According to PBEsol ΔSCF on r²SCAN+rVV10 geometries, a surface Ga atom (bonded to 3 O, and to C of the adsorbate; 0.1 Å above the adsorbate-free surface's top heavy atom) beside reacted GaEt3 (split into C4H10Ga (on O) and C2H5 (on Ga)) on clean (010) surface of β-Ga2O3 (surface coverage 0.73 nm⁻²) (remark: its lab check passed, but had no case like this; the surface is metastable, as it has a lower form; its calibration, in a metal, may not carry over; other products may be lower) has a Ga 2p3/2 BE (vs. E_vac of the adsorbate-free surface, one-point calibration to experiment) of 1122.50 eV.
According to PBEsol ΔSCF on r²SCAN+rVV10 geometries, a surface Ga atom (bonded to 3 As, and to O of the adsorbate; 0.5 Å below the adsorbate-free surface's top heavy atom) beside intact adsorbed iPrOH on GaAs(110) (clean surface) (surface coverage 0.74 nm⁻²) (remark: its lab check passed, but had no case like this; its calibration, in a metal, may not carry over) has a Ga 2p3/2 BE (vs. E_vac of the adsorbate-free surface, one-point calibration to experiment) of 1121.81 eV.
At the r²SCAN ΔSCF on r²SCAN+rVV10 geometries level, a surface Ga atom (bonded to 3 N, and to O of the adsorbate; 1.6 Å below the adsorbate-free surface's top heavy atom) beside reacted MoO2Cl2 (turned into Cl2FMoO2 (with F from the slab, on F and Ga)) on GaN(10-10), with one F on each top Ga and one H on each top N (surface coverage 1.01 nm⁻²) (remark: its lab check passed, but had no case like this; its calibration, in a metal, may not carry over; other products may be lower) shows a Ga 2p3/2 BE (vs. E_vac of the adsorbate-free surface, one-point calibration to experiment) of 1123.84 eV.